Calculated properties

vdW-DF-cx run on orthorhombic Y2Sc2O4(OH)2Se [Cmmm, no. 65] finished: formation energy = -2.8 eV/atom